With DFT (r2SCAN), we obtain for RhSb (Pnma, orthorhombic) a ρ of 10.01 g/cc, an E_compound − E_competing phases of -54 meV/atom, a cohesive energy Ec of 4.52 eV per atom and an electronic DOS g(EF) of 0.37 per eV per atom. In experiments on it, the density is 10.27 g/cm³ (MnP type, bracketed value, consistent with X-ray cell).
With r2SCAN+rVV10, we obtain for ordered Rb0.5Li1.5Se (C2/m, monoclinic) a ρ of 3.19 g/cc, an E_compound − E_competing phases of 43 meV/atom and a cohesive energy Ec of 3.21 eV per atom.
With r2SCAN+rVV10, we obtain for Si4AsTe5 (Immm) a ρ of 5.72 g/cc, an E_compound − E_competing phases of 331 meV/atom, a cohesive energy Ec of 3.25 eV per atom and an electronic DOS g(EF) of 0.30 per eV per atom.
Calculations on δ-tungsten mononitride (P-6m2, hexagonal) with DFT (r2SCAN) yield a ρ of 16.13 g/cc, an E_compound − E_competing phases of 326 meV/atom, a cohesive energy Ec of 6.53 eV per atom and an electronic DOS g(EF) of 0.49 per eV per atom. Experiment gives WN (P-6m2) a density of 15940 kg/m³, or 15.94 g/cm³ (hexagonal).
With r2SCAN+rVV10, we obtain for Na2BaHgSb2 (Pmc2_1, orthorhombic) a ρ of 5.64 g/cc, an E_compound − E_competing phases of -10 meV/atom and a cohesive energy Ec of 2.52 eV per atom.
With r2SCAN+rVV10, we obtain for CsBi4Se7 (C2/m, monoclinic) a ρ of 6.29 g/cc, an E_compound − E_competing phases of 28 meV/atom and a cohesive energy Ec of 3.07 eV per atom.
Calculations on Ta4MoC4 (I4/m, tetragonal) with DFT (r2SCAN) yield a ρ of 13.46 g/cc, an E_compound − E_competing phases of -10 meV/atom, a cohesive energy Ec of 8.13 eV per atom and an electronic DOS g(EF) of 0.24 per eV per atom.
Calculations on Y3HgSe2 (P-3m1, trigonal) with r2SCAN+rVV10 yield a ρ of 6.92 g/cc, an E_compound − E_competing phases of 22 meV/atom, a cohesive energy Ec of 4.77 eV per atom and an electronic DOS g(EF) of 0.41 per eV per atom.
With DFT (r2SCAN), we obtain for Li2Cd2O3 (C2/m) a ρ of 5.77 g/cc, an E_compound − E_competing phases of 55 meV/atom and a cohesive energy Ec of 3.49 eV per atom.
With DFT (r2SCAN), we obtain for Sc3SiS2 (Immm, orthorhombic) a ρ of 3.36 g/cc, an E_compound − E_competing phases of 10 meV/atom, a cohesive energy Ec of 5.48 eV per atom and an electronic DOS g(EF) of 0.29 per eV per atom.
Calculations on Tl4As2S5 (Cm, monoclinic) with r2SCAN+rVV10 yield a ρ of 6.32 g/cc and a cohesive energy Ec of 3.14 eV per atom.
Calculations on Cu8Si (I4/mmm, tetragonal) with revTPSS yield a ρ of 8.73 g/cc and an electronic DOS g(EF) of 0.30 per eV per atom.
With r2SCAN+rVV10, we obtain for Bi2SeS2 (Pnma, orthorhombic) a ρ of 7.14 g/cc, an E_compound − E_competing phases of 4 meV/atom and a cohesive energy Ec of 3.23 eV per atom.
Calculations on La7Ir3 (P6_3mc, hexagonal) with DFT (r2SCAN) yield a ρ of 8.70 g/cc, an E_compound − E_competing phases of -5 meV/atom, a cohesive energy Ec of 5.52 eV per atom and an electronic DOS g(EF) of 1.05 per eV per atom.
Calculations on Sc6GeSe5 (C2/m) with r2SCAN+rVV10 yield a ρ of 5.02 g/cc, an E_compound − E_competing phases of 1 meV/atom, a cohesive energy Ec of 5.32 eV per atom and an electronic DOS g(EF) of 0.50 per eV per atom.
Calculations on LiErO2 (P2_1/c, monoclinic) with DFT (r2SCAN) yield a ρ of 6.87 g/cc and an E_compound − E_competing phases of 13 meV/atom.
With DFT (r2SCAN), we obtain for Hf14Al28C35Cl (R3, rhombohedral) (spin polarization neglected) a ρ of 6.69 g/cc, a cohesive energy Ec of 6.33 eV per atom and an electronic DOS g(EF) of 0.074 per eV per atom.
Calculations on Zn15Hf16TiO48 (P1, triclinic) with DFT (r2SCAN) yield a ρ of 8.21 g/cc, an E_compound − E_competing phases of 94 meV/atom and a cohesive energy Ec of 6.20 eV per atom.
With DFT (r2SCAN), we obtain for Cu2ZnSiTeSe3 (P1, triclinic) a ρ of 5.41 g/cc, an E_compound − E_competing phases of 25 meV/atom and a cohesive energy Ec of 3.39 eV per atom.
With optB86b-vdW, we obtain for Al16SbAs15S48 (Cm, monoclinic) a ρ of 3.10 g/cc and an E_compound − E_competing phases of 45 meV/atom.
Calculations on RbInMo6Se6 (P-6, hexagonal) with DFT (r2SCAN) yield a ρ of 6.25 g/cc, an E_compound − E_competing phases of 3 meV/atom and a cohesive energy Ec of 4.41 eV per atom.
With DFT (r2SCAN), we obtain for ZrCoGa2 (I4mm) a ρ of 7.94 g/cc, an E_compound − E_competing phases of -11 meV/atom, a cohesive energy Ec of 4.54 eV per atom and an electronic DOS g(EF) of 0.47 per eV per atom.
Calculations on La2Zr2O7 (Fd-3m) with DFT (r2SCAN) yield a ρ of 6.01 g/cc, an E_compound − E_competing phases of -57 meV/atom and a cohesive energy Ec of 7.36 eV per atom. In the lab, it shows a density of 6.07 g/cm³ (pyrochlore, single crystal, X-ray density, X-ray diffraction).
With DFT (r2SCAN), we obtain for CsZn4(BO3)3 (P2/c, monoclinic) a ρ of 4.26 g/cc, an E_compound − E_competing phases of 2 meV/atom and a cohesive energy Ec of 5.12 eV per atom.